Simulation summary

Formula, System, Method, Isotropic ¹⁷O hyperfine coupling a [MHz], Axial ¹⁷O hyperfine coupling b (A∥ = a + 2b) [MHz], Net spin on the atom (in its Voronoi cell) [electrons], Net s spin on the atom (in its PAW sphere) [electrons], Net p spin on the atom (in its PAW sphere) [electrons]
m-hafnium dioxide, "Ta_{Hf}–Sc_{Hf} center, charge -1, spin 1/2, about C1 symmetry, nucleus: O with 1 Ta at 2.02 Å and 2 Hf at 2.07 to 2.12 Å, 2.02 Å from the atom with the most spin", hybrid DFT (HSE06), 4.01, -3.33, 0.035, -0.001, 0.002